DFT results

MgCoO2 (space group C2/m)
functional: DFT (r2SCAN)
calculated energy band gap: 1.14 eV

Co3 F15 Sc2 (space group P2/m)
functional: r2SCAN+U
formation enthalpy: -2.96 eV atom⁻¹